DFT results

Calculations on ZnIn₂TeS₃ in P1 with r²SCAN with spin–orbit coupling yield a S_undoped(900 K) of -474 μV K⁻¹. With HSE06 with spin–orbit coupling, we obtain for Zr₂Ni₂GaSb in I4̄2d a S_undoped(600 K) of -281 μV K⁻¹ and a S_undoped(900 K) of -231 μV K⁻¹.